Computed values

monoclinic MnGeO₃, (001) surface plane, top layer O, then O and O
functional: r2SCAN+U
filled surface states above valence top: 0.34 eV
tensile surface stress averaged over directions: 2.3 N/m

Rb2BiMoO4(PO4) (Ibca), (011) surface, ending in Rb over BiO, from the bulk band edges
functional: hybrid DFT (HSE06)
electron affinity: 1.33 eV

Ba₂BiIr₃O₁₂ (C2/m, No. 12), (100) surface plane, top layer BaO₃ (out of BaO₅), then BiIr
functional: DFT (r2SCAN)
work function: 4.58 eV

diamond-cubic Ge (Fd-3m, No. 227), Ru_Ge center
functional: r2SCAN with HSE06 band edges
remark: further charges may be stable
unpaired electrons (charge 0): 0.00
unpaired electrons (charge -1): 1